formula & case & theory & remark & result \\
\hline
pristine RuAl(110) & surface Ru atom (bonded to 6 Al and 4 Ru, and to O of the adsorbate; 0.1 Å above the adsorbate-free surface's top heavy atom) beside intact adsorbed MoOCl4, at a coverage of 1.00/nm² & PBEsol ΔSCF on r2SCAN+rVV10 geometries & its lab check passed, but had no case like this; its calibration, in a metal, may not carry over; at best metastable, as a reacted form is lower & Ru 3d5/2 binding energy (referenced to the Fermi level, calibrated to one measured line) 279.00 eV \\
Ru(0001), with a full layer of H in fcc hollows & surface Ru atom (bonded to 2 H and 9 Ru, and to O of the adsorbate; 0.1 Å above the adsorbate-free surface's top heavy atom; one of 3 alike) beside reacted O3 (split into H2O2 (with H2 from the slab, on Ru) and O (on Ru)), coverage 0.99 per nm² & PBEsol ΔSCF on r2SCAN+rVV10 geometries & other products may be lower & Ru 3d5/2 binding energy (referenced to the Fermi level, calibrated to one measured line) 280.01 eV; Ru 3d5/2 BE shift from the substrate signal 0.02 eV \\
hydroxyl-terminated α-Al2O3(0001) at a bridging OH coverage of 15.3 nm⁻² & Ru atom (in C8H8O2Ru; bonded to 6 C, and to O of the surface) of the adsorbed product of the step Ru(chd)(CO)3 → Ru(chd)(CO)2* + CO (chd = 1,3-cyclohexadiene), at a coverage of 0.73/nm² & r2SCAN ΔSCF on r2SCAN+rVV10 geometries & its lab check passed, but had no case like this; its calibration, in a metal, may not carry over; the product may have lower forms; less sure for a transition metal in a compound & ruthenium 3d5/2 ionisation energy referred to the adsorbate-free surface's vacuum level after calibration against a single measured line 285.50 eV \\
bare NiSi(010), in the setting Pnma, whose b is the shortest axis & Ru atom (in O3Ru; bonded to 3 O, and to 3 Si and 2 Ni of the surface) of reacted RuO4 (split into O3Ru (on Ni and Si) and O (on Si)), coverage 0.89 per nm² & r2SCAN ΔSCF on r2SCAN+rVV10 geometries & its lab check passed, but had no case like this; the thin slab distorts; the surface is metastable, as it has a lower form; its calibration, in a metal, may not carry over; other products may be lower; less sure for a transition metal in a compound & Ru 3d5/2 binding energy (referenced to the Fermi level, calibrated to one measured line) 280.18 eV \\
Ir(111) with a quarter monolayer of O adsorbed at fcc hollows in a (2×2) pattern & Ru atom (bonded to H and 10 C) of intact adsorbed RuCp2, at a coverage of 0.98/nm² & RPBE ΔSCF on r2SCAN+rVV10 geometries & its lab check passed, but had no case like this; partly dissociated, with a bond stretched by over 18%; its calibration, in a metal, may not carry over; less sure for a transition metal in a compound & Ru 3d5/2 binding energy (referenced to the Fermi level, calibrated to one measured line) 280.77 eV \\